HSE06 on r²SCAN geometries run on amorphous InGaZnO4 of low density (5.24 g/cm³), Ga atom (bonded to 4 O; 3.96 Å from the defect) at interstitial H (charge -1; as H on metal; nearest metals In at 1.7 Å, Ga at 2.7 Å, Zn at 3.0 Å, Zn at 3.3 Å and Ga at 3.5 Å) (remark: such values missed their lab check; a learned potential made the glass; usually not the lowest form at this charge) finished: ⁷¹Ga C_Q = 17.7 MHz